When PbZnSe2 (I-42d) is calculated with DFT-PBEsol, the mh* (harmonic average over directions) is 1.114 m0.

We ran r²SCAN+D3(BJ)-ATM on Cs1 O8 P2 Rb2 Sc1 (P3̄m1, no. 164) (remark: doubtful) and found that its mh* (harmonic average over directions) is 2.757 m0.